Formula & Case & Functional & Remark & Fraction of the CBM state localized on layer 1 from the bottom [%] & Fraction of the CBM state localized on layer 2 from the bottom [%] & Fraction of the CBM state localized on layer 3 from the bottom [%] & Fraction of the CBM state localized on layer 4 from the bottom [%] \\
\hline
a 4-layer stack of GaS in AbbA BccB CaaC AccA stacking & sites lettered from the bottom, anions in capitals & rev-vdW-DF2 with spin-orbit coupling & not checked against measurements & 22 & 32 & 29 & 17 \\
4-layer stack of MoSi2N4 in AbBcBbA BcCaCcB CaAbAaC BcCaCcB stacking & atomic planes listed from the bottom, A/B/C for anions and a/b/c for cations & rev-vdW-DF2 with spin-orbit coupling & not checked against measurements & 0.00 & 0.00 & 100 & 0.00 \\